Formula & Space group & Theory & Calculated band gap [eV] \\
\hline
AlGeTaO₆ & No. 102 & DFT-HSE06 & 3.71 \\